First-principles data

adsorbed HCO on Mo(321) with preadsorbed CH$_2$CHCH$_2$ at 2.7 per nm², in-plane cell area 1.11 nm²
functional: rev-vdW-DF2
q$_{Bader}$(ads): -1.08 e
change in work function due to adsorption: 0.07 eV
upper end of the adsorbate's harmonic vibrational spectrum: 2878 cm⁻¹

atomic I on Si-terminated tetragonal MoSi$_2$(112) with 9.7 CO per nm² preadsorbed, in-plane cell area 1.24 nm²
functional: rev-vdW-DF2
remark: the surface itself rearranges; the layer rearranges into a higher form than its reference, and a lower one may exist; an adsorbed state may be short-lived; the layer has a lower arrangement that the search missed; may include a further rebuilding of the surface
q$_{Bader}$(ads): -0.39 e
change in work function due to adsorption: -0.60 eV
upper end of the adsorbate's harmonic vibrational spectrum: 147 cm⁻¹

RuF5 on CH3/Ru(0001) at a precoverage of 5.9 CH3/nm², simulation cell of 1.02 nm² in the surface plane
functional: rev-vdW-DF2
q$_{Bader}$(ads): -1.64 e
change in work function due to adsorption: 1.82 eV
upper end of the adsorbate's harmonic vibrational spectrum: 582 cm⁻¹

Rh(MeCp)(chd) adsorbed on Rh(211) precovered with 7.9 O per nm², 1.78 nm² cell, chd: 1,3-cyclohexadiene
functional: rev-vdW-DF2
remark: the layer rearranges into a higher form than its reference, and a lower one may exist; an adsorbate's ring lies on the surface, and has nearly left its metal
q$_{Bader}$(ads): 0.32 e
change in work function due to adsorption: -0.74 eV
upper end of the adsorbate's harmonic vibrational spectrum: 3089 cm⁻¹